First-principles data

Ca2O2Br2Cl (Cm) | PBEsol (remark: doubtful: the cell and its end members may not have kept one structure) | energy of mixing from Ca2O2Cl3 and Ca2O2Br3 in the C2/m structure: -9.876 meV/atom